Computed values

Task: estimate the r2SCAN+rVV10 result for AmCuSe3Tl (Cmcm).
Answer: average partial charge on thallium by Bader partitioning 0.62 e, average partial charge on copper by Bader partitioning 0.37 e, average partial charge on americium by Bader partitioning 1.60 e and average partial charge on selenium by Bader partitioning -0.87 e

Q: What does r2SCAN+rVV10 give for Tl3ScPu3S8 (R-3m)?
A: The average partial charge on thallium by Bader partitioning is 0.63 e, the average partial charge on scandium by Bader partitioning is 1.88 e, the average partial charge on plutonium by Bader partitioning is 1.87 e and the average partial charge on sulfur by Bader partitioning is -1.17 e.

Task: estimate the r2SCAN+rVV10 result for AgBi4S7 (Cm).
Answer: average partial charge on silver by Bader partitioning 0.57 e, average partial charge on bismuth by Bader partitioning 1.36 e and average partial charge on sulfur by Bader partitioning -0.86 e

Q: What does r2SCAN give for Ca2In (Pnma)?
A: The average partial charge on calcium by Bader partitioning is 1.26 e and the average partial charge on indium by Bader partitioning is -2.52 e.

Q: What does r2SCAN give for AgB4FO6 (C2)?
A: The average partial charge on silver by Bader partitioning is 0.79 e, the average partial charge on boron by Bader partitioning is 2.44 e, the average partial charge on oxygen by Bader partitioning is -1.62 e and the average partial charge on fluorine by Bader partitioning is -0.86 e.

Q: What does r2SCAN give for B9Ba3InO18 (P63/m)?
A: The average partial charge on barium by Bader partitioning is 1.70 e, the average partial charge on indium by Bader partitioning is 2.08 e, the average partial charge on boron by Bader partitioning is 2.41 e and the average partial charge on oxygen by Bader partitioning is -1.61 e.

Q: What does r2SCAN give for Pd2ZrAl (P4/mmm)?
A: The average partial charge on palladium by Bader partitioning is -1.57 e, the average partial charge on zirconium by Bader partitioning is 1.30 e and the average partial charge on aluminum by Bader partitioning is 1.84 e.

Q: What does r2SCAN give for AgAsO4Pb (P-1)?
A: The average partial charge on silver by Bader partitioning is 0.62 e, the average partial charge on lead by Bader partitioning is 1.47 e, the average partial charge on arsenic by Bader partitioning is 2.79 e and the average partial charge on oxygen by Bader partitioning is -1.22 e.

Task: estimate the r2SCAN result for CeO12Tl2U3 (R-3m).
Answer: average partial charge on thallium by Bader partitioning 0.83 e, average partial charge on cerium by Bader partitioning 2.45 e, average partial charge on uranium by Bader partitioning 3.03 e and average partial charge on oxygen by Bader partitioning -1.10 e

Task: estimate the r2SCAN result for Cu2OSe (Cmcm).
Answer: average partial charge on copper by Bader partitioning 0.80 e, average partial charge on oxygen by Bader partitioning -1.10 e and average partial charge on selenium by Bader partitioning -0.49 e

Task: estimate the r2SCAN+rVV10 result for parapierrotite (S8Sb5Tl).
Answer: average partial charge on thallium by Bader partitioning 0.66 e, average partial charge on antimony by Bader partitioning 1.25 e and average partial charge on sulfur by Bader partitioning -0.87 e

Task: estimate the r2SCAN+rVV10 result for Br5I7Sr6 (Amm2).
Answer: average partial charge on strontium by Bader partitioning 1.58 e, average partial charge on iodine by Bader partitioning -0.77 e and average partial charge on bromine by Bader partitioning -0.81 e

Q: What does r2SCAN give for BaPd2Si (Pnma)?
A: The average partial charge on barium by Bader partitioning is 1.30 e, the average partial charge on palladium by Bader partitioning is -0.91 e and the average partial charge on silicon by Bader partitioning is 0.52 e.

Q: What does r2SCAN+rVV10 give for CuInPoSe (I212121)?
A: The average partial charge on copper by Bader partitioning is 0.29 e, the average partial charge on indium by Bader partitioning is 0.84 e, the average partial charge on polonium by Bader partitioning is -0.36 e and the average partial charge on selenium by Bader partitioning is -0.77 e.

Task: estimate the r2SCAN result for In2TcTh6 (P-62m).
Answer: average partial charge on thorium by Bader partitioning 0.72 e, average partial charge on technetium by Bader partitioning -1.73 e and average partial charge on indium by Bader partitioning -1.28 e

Task: estimate the r2SCAN+U result for AgCu(SO4)2 (R-3).
Answer: average partial charge on silver by Bader partitioning 0.85 e, average partial charge on copper by Bader partitioning 1.55 e, average partial charge on sulfur by Bader partitioning 4.07 e and average partial charge on oxygen by Bader partitioning -1.32 e

Task: estimate the r2SCAN+U result for Ag2F6NiPd (P-1).
Answer: average partial charge on silver by Bader partitioning 0.79 e, average partial charge on nickel by Bader partitioning 1.50 e, average partial charge on palladium by Bader partitioning 1.12 e and average partial charge on fluorine by Bader partitioning -0.70 e

Q: What does r2SCAN give for AuCr2Pd6 (Fmmm)?
A: The average partial charge on chromium by Bader partitioning is 0.97 e, the average partial charge on palladium by Bader partitioning is -0.25 e and the average partial charge on gold by Bader partitioning is -0.43 e.

Q: What does r2SCAN give for BS3Tl3 (P21/m)?
A: The average partial charge on thallium by Bader partitioning is 0.60 e, the average partial charge on boron by Bader partitioning is 1.74 e and the average partial charge on sulfur by Bader partitioning is -1.18 e.

Task: estimate the r2SCAN result for Ag3Bi4O12 (Im-3).
Answer: average partial charge on silver by Bader partitioning 1.15 e, average partial charge on bismuth by Bader partitioning 2.26 e and average partial charge on oxygen by Bader partitioning -1.04 e

Q: What does r2SCAN+rVV10 give for AuCs3Se (P21/m)?
A: The average partial charge on cesium by Bader partitioning is 0.73 e, the average partial charge on gold by Bader partitioning is -0.74 e and the average partial charge on selenium by Bader partitioning is -1.45 e.

Task: estimate the r2SCAN+rVV10 result for AsI6Li2Rb (R-3).
Answer: average partial charge on rubidium by Bader partitioning 0.84 e, average partial charge on lithium by Bader partitioning 0.91 e, average partial charge on arsenic by Bader partitioning 0.69 e and average partial charge on iodine by Bader partitioning -0.56 e

Q: What does r2SCAN+rVV10 give for Cs3NpSe4 (Cmmm)?
A: The average partial charge on cesium by Bader partitioning is 0.77 e, the average partial charge on neptunium by Bader partitioning is 1.90 e and the average partial charge on selenium by Bader partitioning is -1.06 e.

Task: estimate the r2SCAN+rVV10 result for Br2I2PdTl2 (Pmm2).
Answer: average partial charge on thallium by Bader partitioning 0.66 e, average partial charge on palladium by Bader partitioning 0.30 e, average partial charge on iodine by Bader partitioning -0.31 e and average partial charge on bromine by Bader partitioning -0.50 e

Task: estimate the r2SCAN result for Li6O6W (R-3).
Answer: average partial charge on lithium by Bader partitioning 0.89 e, average partial charge on tungsten by Bader partitioning 3.12 e and average partial charge on oxygen by Bader partitioning -1.42 e

Q: What does r2SCAN give for Au2Zn6Zr (C2/m)?
A: The average partial charge on zirconium by Bader partitioning is 1.56 e, the average partial charge on gold by Bader partitioning is -1.07 e and the average partial charge on zinc by Bader partitioning is 0.10 e.

Task: estimate the r2SCAN result for DyCu2In (Fm-3m).
Answer: average partial charge on dysprosium by Bader partitioning 1.45 e, average partial charge on copper by Bader partitioning -0.62 e and average partial charge on indium by Bader partitioning -0.21 e

Task: estimate the r2SCAN+U result for HfO9V3 (Cc).
Answer: average partial charge on hafnium by Bader partitioning 2.80 e, average partial charge on vanadium by Bader partitioning 2.29 e and average partial charge on oxygen by Bader partitioning -1.07 e

Q: What does r2SCAN give for Au2Hf3NiZn3 (P-62m)?
A: The average partial charge on hafnium by Bader partitioning is 1.74 e, the average partial charge on nickel by Bader partitioning is -0.98 e, the average partial charge on gold by Bader partitioning is -1.92 e and the average partial charge on zinc by Bader partitioning is -0.13 e.

Task: estimate the r2SCAN result for YNbON2 (P1).
Answer: average partial charge on yttrium by Bader partitioning 2.14 e, average partial charge on niobium by Bader partitioning 2.53 e, average partial charge on oxygen by Bader partitioning -1.39 e and average partial charge on nitrogen by Bader partitioning -1.64 e

Q: What does r2SCAN+U give for F7O5V4 (P1)?
A: The average partial charge on vanadium by Bader partitioning is 2.34 e, the average partial charge on oxygen by Bader partitioning is -0.88 e and the average partial charge on fluorine by Bader partitioning is -0.71 e.

Q: What does r2SCAN give for MoV6 (R-3)?
A: The average partial charge on vanadium by Bader partitioning is 0.14 e and the average partial charge on molybdenum by Bader partitioning is -0.85 e.